Simulation summary

PBEsol on rescaled r2SCAN geometries gives cleavage through a sheet of Pb on Rh sites in the (111) plane of rhodium [Fm-3m] (1 Pb per 4 primitive in-plane unit cells (planar density 4.0 × 10¹⁴ cm⁻²), electrically neutral cell, fracture plane between layers initially 2.19 Å apart) (remark: not checked against measurements; may be of another magnetic state) a change in the rigid work of separation per Pb atom (from the pure crystal's) of -1.57 eV, a peak traction (in rigid separation, estimated at r2SCAN's peak opening) of 30.1 GPa and a relative change in the peak traction (from the pure crystal's, estimated at r2SCAN's peak opening) of -20.5 %.